Simulation summary

1. tetragonal Nb3TiCN3 (No. 123), +2% equibiaxial strain in (001), other strain components zero: PET-OMat-S (machine-learned potential) energy relative to the unstrained cell 17.17 meV/atom, mean in-plane stress, positive in tension 11.94 GPa
2. cubic Pb3NBi (No. 221): PET-OMAD-S (machine-learned potential) volume 25.6 Å³/atom
3. InAlPAs (Pmn21): TPSS calculated smallest direct gap 1.073 eV
4. GeS, sheet: HSE06@PBE electron affinity 2.96 eV